We ran DFT-r2SCAN on the (001) monoclinic PbTe4Y2 surface (space group P2/m, #10) and found that its surface energy is 0.18 J/m2.

We ran r²SCAN+rVV10 on the (112) tetragonal Pd2Zr surface (space group I4/mmm, #139) and found that its surface energy is 2.02 J/m2.

When the (10-11) hexagonal gallium(III) iodate surface (space group P63, #173) is calculated with DFT-r2SCAN (remark: may be polar), the surface energy is 0.68 J/m2.

We ran DFT-r2SCAN on the (114) tetragonal dinickel silicide surface (space group I4/mmm, #139) (ISPIN = 1) and found that its surface energy is 1.66 J/m2.

When the (10-11) rhombohedral OSc3Zr surface (space group R3m, #160) is calculated with DFT-r2SCAN, the surface energy is 1.47 J/m2.

When the (211) B2 CoFe surface (space group Pm-3m, #221) is calculated with DFT-r2SCAN, the surface energy is 2.92 J/m2.

When the (10-10) surface of CrRu3 (space group P63/mmc) is calculated with DFT-r2SCAN, the surface energy is 2.69 J/m2.

We ran DFT-r2SCAN on the (112) surface of Ta2CoAl8 (space group P4/mmm) (no spin) and found that its surface energy is 1.28 J/m2.

When the (10-10) surface of Mn12Ge5 (space group R32) is calculated with DFT-r2SCAN, the surface energy is 1.25 J/m2.

When the (120) orthorhombic Co4La11Mg9 surface (space group Cmmm, #65) is calculated with DFT-r2SCAN (remark: perhaps lowered by a distortion), the surface energy is 0.76 J/m2.

We ran DFT-r2SCAN on the (121) orthorhombic Ga4Mg4Sm3 surface (space group Immm, #71) and found that its surface energy is 1.07 J/m2.

We ran r²SCAN+D4 on the (0001) trigonal CdSb4Te7 surface (space group P-3m1, #164) and found that its surface energy is 0.14 J/m2.

When the (001) surface of Cd2SiS4 (space group I-42m) is calculated with r²SCAN+rVV10, the surface energy is 0.60 J/m2.

We ran DFT-r2SCAN on the (221) surface of TiPtZn2 (space group F-43m) and found that its surface energy is 1.75 J/m2.

When the (101) monoclinic N4ScZr4 surface (space group C2/m, #12) is calculated with DFT-r2SCAN, the surface energy is 1.58 J/m2.

When the (111) monoclinic CdCu2Se3SiTe surface (space group Cm, #8) is calculated with DFT-r2SCAN, the surface energy is 0.39 J/m2.

We ran DFT-r2SCAN on the (510) orthorhombic Cd4S5Zn surface (space group Cmc21, #36) and found that its surface energy is 0.43 J/m2.

When the (001) orthorhombic Al4Mn3 surface (space group Immm, #71) is calculated with DFT-r2SCAN, the surface energy is 1.26 J/m2.

We ran DFT-r2SCAN on the (112) tetragonal GeNb4Ni surface (space group I422, #97) (ISPIN = 1) and found that its surface energy is 2.40 J/m2.

We ran DFT-PBEsol on the (131) orthorhombic RuSn4 surface (space group Ccce, #68) and found that its surface energy is 0.78 J/m2.

When the (100) orthorhombic Al2BaZn3 surface (space group Cmcm, #63) is calculated with r²SCAN+rVV10, the surface energy is 0.96 J/m2.

We ran r²SCAN+rVV10 on the (210) orthorhombic Rh2Sn surface (space group Pnma, #62) and found that its surface energy is 1.80 J/m2.

We ran DFT-r2SCAN on the (131) surface of BaMg11Au (space group C2/m) and found that its surface energy is 0.77 J/m2.

We ran DFT-r2SCAN on the (116) surface of ScPt2 (space group I41/amd) and found that its surface energy is 1.75 J/m2.